Computed values

| crystal | space group | method | remark | E_f [eV per atom] |
|---|---|---|---|---|
| magnesium aluminum selenide (MgAl2Se4) | I-42m, tetragonal | LDA | - | -0.96 |
| Al3GaN2PAs | Cm, monoclinic | r²SCAN | - | -0.66 |
| intermetallic WNi8 | I4/mmm, tetragonal | PBEsol | - | -0.08 |
| TiMo3 | P4/mmm | AM05 | - | -0.11 |
| tantalum niobium silicide (TaNb2Si2) | P4/mbm, tetragonal | MS2 | - | -0.58 |
| indium aluminum gallium selenide (In2AlGaSe4) | I-42m, tetragonal | PET-MAD-S 1.6 (machine-learned potential) | - | -0.69 |
| KYSTe | R3m | RPA@r2SCAN | - | -1.93 |
| barium silver germanide (BaAgGe3) | I4mm, tetragonal | rev-vdW-DF2 | - | -0.35 |
| barium rhodium niobium oxide (Ba2RhNbO6) | Fm-3m, cubic | PBEsol | - | -2.51 |
| intermetallic Mn3Pb | Pm-3m, cubic | HSE06 | not the ground state | 0.14 |
| intermetallic TiNbCo6 | P4/mmm, tetragonal | PBEsol | - | -0.17 |
| scandium zirconium titanium antimonide (ScZrTi2Sb2) | I4mm, tetragonal | HSE06 | - | -0.78 |
| CaNiPN | P4/nmm | LDA | - | -1.33 |
| Bi2As2STe5 | R3m, rhombohedral | r2SCAN+SOC | doubtful: it includes the strain energy of another functional's geometry | -0.06 |
| MgCdGe2Bi3As | P1, triclinic | r²SCAN | doubtful: it includes the strain energy of another functional's geometry | 0.01 |
| In4GaSb3Te3 | Pmm2, orthorhombic | PET-OMat-S (machine-learned potential) | - | -0.21 |
| ordered Hf2.5Ti0.5Sn | I4/mmm, tetragonal | GAM | - | -0.24 |
| BaAu3Si | Pm-3m | PET-MAD-S 1.6 (machine-learned potential) | - | -0.54 |
| CuSiAsO | R3m, rhombohedral | SevenNet-0 (machine-learned potential) | - | -0.54 |
| RbPCl6 | C2/m | LDA | - | -1.17 |
| ruthenium iridium silicide (Ru2IrSi3) | P4/mmm, tetragonal | BLYP | doubtful: it includes the strain energy of another functional's geometry | -0.15 |
| Mg2Be2SSe3 | P3m1 | PBEsol | - | -0.99 |
| barium iridium silicide (BaIr2Si2) | I4/mmm, tetragonal | SevenNet-l3i5 (machine-learned potential) | - | -0.81 |
| ordered YSi0.5Ge1.5 | C222_1, orthorhombic | BEEF-vdW | - | -0.48 |